Calculated properties

crystal	symmetry	case	method	remark	⁹¹Zr isotropic hyperfine coupling constant [MHz]
monoclinic ZrO2	P2_1/c, #14	nitrogen-tantalum pair (N_O–Ta_Zr), charge -1, spin 1/2, on the O site with 4 Zr at a mean 2.21 Å, about C1 symmetry, nucleus: Zr with 7 O at 2.05 to 2.29 Å, 3.48 Å from the atom with the most spin	HSE06	hardly checked against measurements for such a metal; the isotropic part is numerically unsure by about 3 MHz; the isotropic part lacks core polarization	-9.37